DFT results

a-InGaZnO$_{4}$ (cooling rate 270 K/ps), Zn atom (neighbours O at 1.97, 2.01, 2.06 and 2.08 Å; nearest metal Ga at 2.84 Å; 2.54 Å from the defect) at an O vacancy (charge +2; the missing O was bonded to 2 In and 2 Zn; nearest metals In at 2.4 Å, Zn at 2.4 Å, In at 2.4 Å, Zn at 2.5 Å and Zn at 3.2 Å) by HSE06 on r²SCAN geometries (remark: such values missed their lab check; a learned potential made the glass) -> ⁶⁷Zn quadrupole coupling constant (C_Q) -15.4 MHz, asymmetry parameter of the nuclear quadrupole interaction 0.76
molybdenite (MoS$_{2}$) (P6$_{3}$/mmc), carbon at the sulfur position ($\mathrm{C_{S}}$), 2H polytype, at the measured lattice, charge 0, C3v symmetry, local vibrational mode: the 2nd highest of 2 by RPBE -> vibrational frequency in the harmonic approximation 598 cm⁻¹
tetragonal Pt$_{5}$SiSb (P4/mmm), crystal structure from r2SCAN by LAK + Boltzmann transport with a constant mean free path (remark: the same calculation in r2SCAN missed its lab check) -> ordinary R$_{H}$ (B ∥ a, B → 0, 295 K) -4.33 ×10⁻¹⁰ m³/C, weak-field ordinary Hall constant at 295 K for a c-axis field (positive if hole-like) 1.45 ×10⁻¹⁰ m³/C, direction-averaged ordinary low-field Hall coefficient R$_{H}$ at 295 K (negative for electrons) -2.40 ×10⁻¹⁰ m³/C
surface reaction CH$_{3}$NC(CH$_{3}$)(O)NCH$_{3}$(ads) → Me-amd(ads) + O(ads) on Ru(0001), Me-amd: N,N'-dimethylacetamidinate by r²SCAN+rVV10//rev-vdW-DF2 (remark: not checked against measurements) -> reaction energy for separately adsorbed reactants and products -1.32 eV
m-ZrO$_{2}$, rhenium at the zirconium position ($\mathrm{Re_{Zr}}$), overall spin moment 3 μB when the defect charge is 0, 2 μB when it is -1 by HSE06 (remark: the host also self-traps holes; such values missed their lab check) -> luminescence band width at 0 K for capture of a hole by the defect with charge -1 0.54 eV
glassy GeSe$_{2}$, reaction Se-Se + HF → Se-F + H-Se of one molecule with one Se-Se bond, at one 2.31 Å bond picked as typical, with the attacked Se bonded to 1 Se and 1 Ge, and the leaving Se to 1 Se and 1 Ge at an angle of 100° to the bond, in the product by r²SCAN+rVV10 (remark: a learned potential made the glass; the attacked bond doesn't fully break) -> distance between the attacked and leaving Se atoms 2.40 Å, interatomic distance from the attacked Se center to the F of the reacting molecule 1.87 Å, distance between the F of the molecule and the transferred H 4.15 Å, interatomic distance between the departing Se and the migrating H 1.53 Å
bare tungsten(110), bis(ethylbenzene)molybdenum adsorbed on a full inhibitor layer of butanethiol (bound by BuSH → C4H9* + S* + ½ H2; 2.7 per nm²), 1.48 nm² periodic slab, gas held at 10 Pa by transition-state theory on rev-vdW-DF2//r²SCAN+rVV10 (remark: not checked against measurements; a structure isn't fully relaxed; with estimated vibrations) -> log10(θ) at adsorption-desorption equilibrium for the intact molecule, 250 °C, reactions ignored -7.3
amorphous WO$_{3}$ with an OH density of 4.1 nm⁻², as a model of native W oxide, reaction C2H3O2* + H2O → AcOH + OH* at a full inhibitor layer of acetic acid (bound by AcOH + OH* → C2H3O2* + H2O; 3.4 per nm²), 1.46 nm² of surface per supercell by r²SCAN+rVV10 (remark: this method missed its lab check on layers' densities and losses; a higher saddle may lie on the way; one patch of a glass that a learned potential made; other bonds change too) -> reaction barrier from the adsorbed state 1.78 eV
tetragonal P42/nmc HfO$_{2}$ with Si substituting 9.38% of the cations, σ = 0, single SQS configuration, Hf$_{29}$Si$_{3}$O$_{64}$ by r²SCAN+rVV10 (remark: not checked against measurements; the tetragonal cell is distorted, and is tetragonal only on average) -> bulk modulus (Voigt–Reuss–Hill average) 213 GPa, G$_{VRH}$ 45 GPa
reaction Al(C$_{2}$H$_{5}$)F* → AlF* + C$_{2}$H$_{5}$* on Al-terminated γ-TiAl(110) by optB88-vdW//rev-vdW-DF2 (remark: the same calculation in rev-vdW-DF2 missed its lab check; the top lies below the separated reactants or products) -> energy barrier for the surface reaction from the adsorbed initial state 0.51 eV
Si–Br bond scission by HF$_{2}$⁻(aq) in the SiH$_{2}$(SiH$_{3}$)–Br cluster representing a halogen-etched Si surface, associative pathway, 3 additional explicit waters, etchant concentration 1 mol/L by ωB97M-V/SMD//B3LYP-D4 (remark: this method missed its lab check) -> Gibbs free energy of association of the separated reactants into the reactant complex at 25 °C 31.4 kJ mol⁻¹, ΔG(INT) vs. separated reactants (adduct, 25 °C) -29.4 kJ mol⁻¹, Gibbs energy of the second transition state relative to the separated reactants (Si-O forms and Si-Br breaks, 25 °C) -10.0 kJ/mol, Gibbs free energy of the product complex relative to the separated reactants at 25 °C -42.0 kJ mol⁻¹
O at an interstitial site in amorphous In-Zn oxide (In:Zn = 2:1 at. ratio), at a site where it rests at charge 0 as a peroxide ion, with O bonded to In at 2.20 Å, In at 2.26 Å, and O bonded to In at 2.18 Å, In at 2.26 Å, In at 2.31 Å, Fermi level at the conduction band minimum, against ½O2 by HISS (remark: a learned potential made the glass; not checked against measurements, and a related check on crystals missed; a single hole may be bound too weakly; one site in one model) -> energy of formation for charge state -1 0.13 eV